Simulation summary

Task: estimate the r²SCAN+rVV10 with HSE06 band edges result for Fm-3m HfB12(110) on Pn-3m Cu2O(110) (remark: this method failed a lab check: a barrier's change between two metals on one substrate).
Answer: electron barrier 1.14 eV and hole barrier 0.82 eV

Task: estimate the r²SCAN+rVV10 with HSE06 band edges result for Ir(001) in contact with orthorhombic perovskite-structured LaScO₃(001).
Answer: electron barrier 2.96 eV

Q: What does r²SCAN with HSE06 band edges give for the VB–β-Ga₂O₃(010) interface (remark: this method failed its lab check)?
A: The electron barrier is 0.44 eV and the hole barrier is 3.75 eV.

Q: What does r²SCAN+rVV10 with HSE06 band edges give for TiN(001) on AlF3(01−12) (rhombohedral trifluoride structure)?
A: The electron barrier is 1.12 eV.